{"formula": "CsPd14AgBS2", "sg": "P1, #1", "xc": "r²SCAN", "signed distance to the hull of all other phases (positive above) [meV/atom]": 66, "cohesive energy of the solid [eV per atom]": 4.08, "D(E_F) [per eV per atom]": 0.72}
{"formula": "Cs2Hf7O15", "sg": "C2/m, #12", "xc": "r²SCAN", "formation energy [eV per atom]": -3.43}
{"formula": "cubic antiperovskite Ca3SnO", "xc": "r2SCAN+rVV10", "density ρ [g/cm3]": 3.83, "signed distance to the hull of all other phases (positive above) [meV/atom]": -68, "cohesive energy of the solid [eV per atom]": 4.44}
{"formula": "Ge9Se2", "sg": "P-3m1, #164", "xc": "HSE06", "calculated smallest valence-to-conduction band separation at the same k-point [eV]": 0.80}
{"formula": "NaCu3Ti2Ta2O12", "sg": "Pn-3, #201", "xc": "r²SCAN", "average volume per atom [A^3/atom]": 10.4}
{"formula": "ordered Ba0.125Ca0.875CuN", "sg": "I-4m2, #119", "xc": "HSE06", "calculated fundamental gap including spin–orbit effects [eV]": 1.14}
{"formula": "GdY6HfSi8O28", "sg": "P1, #1", "xc": "HSE06", "calculated smallest valence-to-conduction band separation at the same k-point [eV]": 1.31}
{"formula": "AuBiSb", "sg": "P213", "xc": "r²SCAN", "formation energy [eV per atom]": -0.04}